According to r2SCAN+rVV10, InSr$_2$N (space group Cmcm) has an energy width of the hyperbolic regime of 0.99 eV, a metric chroma (C*) of 8, a lightness L* of 68, an a* of 5, a b* of -7 and a smallest principal plasma frequency ħω_p of 0.80 eV.
According to r2SCAN meta-GGA, Rh4SiP (space group P4/mmm) has an energy width of the hyperbolic regime of 0.00 eV, a metric chroma (C*) of 7, a lightness L* of 75, an a* of -2, a b* of -6 and a smallest principal plasma frequency ħω_p of 7.18 eV.
According to r2SCAN meta-GGA, PdMgCa (space group Pnma) has an energy width of the hyperbolic regime of 0.00 eV, a metric chroma (C*) of 11, a lightness L* of 87, an a* of -1, a b* of 11 and a smallest principal plasma frequency ħω_p of 4.20 eV.
According to r2SCAN meta-GGA, SrIn4 (space group I4/mmm) has an energy width of the hyperbolic regime of 0.33 eV, a metric chroma (C*) of 6, a lightness L* of 82, an a* of 0.00, a b* of -6 and a smallest principal plasma frequency ħω_p of 2.58 eV.
At the r2SCAN meta-GGA level, Ca2Rh5B4 (space group Fmmm) shows an energy width of the hyperbolic regime of 0.00 eV, a metric chroma (C*) of 5, a lightness L* of 75, an a* of 1, a b* of 5 and a smallest principal plasma frequency ħω_p of 3.27 eV.
At the r2SCAN meta-GGA level, NaLi5Sn4 (space group R3m) shows an energy width of the hyperbolic regime of 0.00 eV, a metric chroma (C*) of 6, a lightness L* of 71, an a* of 0.00, a b* of -6 and a smallest principal plasma frequency ħω_p of 2.46 eV.
According to r2SCAN meta-GGA, SnBi$_2$Te$_2$ (space group R-3m) has an energy width of the hyperbolic regime of 0.00 eV, a metric chroma (C*) of 14, a lightness L* of 73, an a* of -4, a b* of -13 and a smallest principal plasma frequency ħω_p of 3.94 eV.
At the r2SCAN+rVV10 level, Al$_4$Zr$_2$C$_5$ (space group R-3m) shows an energy width of the hyperbolic regime of 0.00 eV, a metric chroma (C*) of 20, a lightness L* of 65, an a* of 10, a b* of 17 and a smallest principal plasma frequency ħω_p of 1.11 eV.
According to r2SCAN meta-GGA, AgPtYLu (space group F-43m) has an energy width of the hyperbolic regime of 0.00 eV, a metric chroma (C*) of 27, a lightness L* of 69, an a* of 19, a b* of 19 and a smallest principal plasma frequency ħω_p of 5.46 eV.
According to r2SCAN meta-GGA, Ir$_3$MgSi$_7$ (space group R-3c) has an energy width of the hyperbolic regime of 0.00 eV, a metric chroma (C*) of 1, a lightness L* of 71, an a* of 0.00, a b* of -1 and a smallest principal plasma frequency ħω_p of 2.79 eV.
At the r2SCAN+rVV10 level, β-ZrSi shows an energy width of the hyperbolic regime of 0.00 eV, a metric chroma (C*) of 3, a lightness L* of 74, an a* of 2, a b* of 2 and a smallest principal plasma frequency ħω_p of 3.43 eV.
According to r2SCAN+rVV10, Ba2As (space group I4/mmm) has an energy width of the hyperbolic regime of 0.44 eV, a metric chroma (C*) of 5, a lightness L* of 64, an a* of -1, a b* of -5 and a smallest principal plasma frequency ħω_p of 0.50 eV.
At the r2SCAN meta-GGA level, Nb$_8$TiC$_8$ (space group P-31m) shows an energy width of the hyperbolic regime of 0.00 eV, a metric chroma (C*) of 13, a lightness L* of 79, an a* of 1, a b* of 13 and a smallest principal plasma frequency ħω_p of 2.73 eV.
At the r2SCAN meta-GGA level, Ga$_2$MgY$_2$ (space group P4/mbm) shows an energy width of the hyperbolic regime of 0.00 eV, a lightness L* of 74 and a smallest principal plasma frequency ħω_p of 2.85 eV.
At the r2SCAN meta-GGA level, Ga$_3$Ca$_4$Si$_5$ (space group P-6m2) shows an energy width of the hyperbolic regime of 0.00 eV, a metric chroma (C*) of 16, a lightness L* of 62, an a* of 3, a b* of -16 and a smallest principal plasma frequency ħω_p of 3.15 eV.
At the r2SCAN meta-GGA level, NiSiTe (space group F-43m) shows an energy width of the hyperbolic regime of 0.00 eV, a metric chroma (C*) of 11, a lightness L* of 85, an a* of -2, a b* of 11 and a smallest principal plasma frequency ħω_p of 1.63 eV.
At the r2SCAN meta-GGA level, Zr$_3$Se$_4$ (space group Cmmm) shows an energy width of the hyperbolic regime of 0.00 eV, a metric chroma (C*) of 28, a lightness L* of 66, an a* of 18, a b* of 22 and a smallest principal plasma frequency ħω_p of 4.15 eV.
At the r2SCAN+rVV10 level, I (space group Cmcm) shows an energy width of the hyperbolic regime of 3.50 eV, a metric chroma (C*) of 2, a lightness L* of 66, an a* of 1, a b* of -2 and a smallest principal plasma frequency ħω_p of 0.76 eV.
According to r2SCAN meta-GGA, MoCs$_2$As$_2$ (space group R-3) has an energy width of the hyperbolic regime of 0.14 eV, a metric chroma (C*) of 13, a lightness L* of 65, an a* of -4, a b* of -12 and a smallest principal plasma frequency ħω_p of 0.67 eV.
At the r2SCAN meta-GGA level, InTlLi (space group P4mm) shows an energy width of the hyperbolic regime of 0.00 eV, a metric chroma (C*) of 2, a lightness L* of 93, an a* of -1, a b* of 2 and a smallest principal plasma frequency ħω_p of 6.35 eV.
At the r2SCAN meta-GGA level, tetragonal YSi$_2$ shows an energy width of the hyperbolic regime of 0.00 eV, a metric chroma (C*) of 7, a lightness L* of 84, an a* of -1, a b* of 7 and a smallest principal plasma frequency ħω_p of 5.19 eV.
According to r2SCAN+rVV10, Bi$_2$PbTe$_2$ (space group P-3m1) has an energy width of the hyperbolic regime of 0.00 eV, a metric chroma (C*) of 3, a lightness L* of 88, an a* of -1, a b* of -3 and a solar-weighted absorptance of a planar surface of 36 %.
At the r2SCAN meta-GGA level, L21 InAu$_2$Lu shows an energy width of the hyperbolic regime of 0.00 eV, a metric chroma (C*) of 15, a lightness L* of 91, an a* of -3, a b* of 15 and a smallest principal plasma frequency ħω_p of 6.81 eV.
According to r2SCAN meta-GGA, TiGaAl (space group I41/amd) has an energy width of the hyperbolic regime of 0.00 eV, a metric chroma (C*) of 3, a lightness L* of 77, an a* of 1, a b* of 3 and a smallest principal plasma frequency ħω_p of 3.09 eV.